Computed values

* P2TeSeS (C2/m): PBEsol+D3(BJ) (remark: doubtful: it relaxed to a cell whose proportions differ from the given one's by over 8%) mean electron effective mass 0.16 m_e
* MnFe5Pt2 (I4/mmm): WC (remark: doubtful: it includes the strain energy of another functional's geometry) formation energy 0.01 eV/atom
* Nb3Ni4 (I4/mmm), +1.5% biaxial strain parallel to (110), zero out-of-plane strain: PBEsol density of states within about 0.2 eV of the Fermi level 0.707 states/eV per atom, energy relative to the unstrained cell 8.337 meV/atom, mean in-plane stress, positive in tension 6.970 GPa
* Zr3Sc3Rh4In6 (Amm2), pressurized to 4 GPa: r2SCAN longest distance from Sc to its first shell of neighbours 3.280 Å, change in volume -3.273 %
* AuCl3 (P21/c), -1% biaxial strain in the (001) plane: rev-vdW-DF2 mean electron effective mass 1.76 m_e
* Ni4In3Sn3 (P3m1): BEEF-vdW (remark: doubtful: it includes the strain energy of another functional's geometry) formation energy -0.10 eV/atom
* In2B4AsPSb4 (Cm): PET-OMAD-S (machine-learned potential) (remark: without LO-TO splitting) highest zone-center phonon frequency 678 cm-1
* Co5Ni (Cmmm), uniaxial [100] strain of +1.6%: PBEsol volume 10.4 Å³/atom
* Ag3PS4 (Pmn2_1), uniaxial [010] strain of -2.4%: GLLB-SC hole mass (harmonic mean over directions) 0.860 m_e
* Sn5SiGe6 (P3m1), -2% equibiaxial strain in (0001): r2SCAN volume 26.7 Å³/atom
* InBPSb (Pmmm): PBEsol density of states within about 0.2 eV of the Fermi level 0.461 states/eV per atom
* SrV2O5 (Pmmn): LDA+U net magnetic moment 0.00 μB/atom
* Y2Ni4In3 (P-3m1): PBEsol+SOC density of states within about 0.2 eV of the Fermi level 0.645 states/eV per atom
* Co3Au3Ag2 (Pm): HSE06 density of states within about 0.4 eV of the Fermi level 0.288 states/eV per atom, largest spin moment on one atom 2.046 μB
* Hf5Bi4 (I4/m): LDA density of states within about 0.2 eV of the Fermi level 1.027 states/eV per atom
* Cu4InGaAl2S8 (Amm2): LDA calculated smallest direct gap 0.624 eV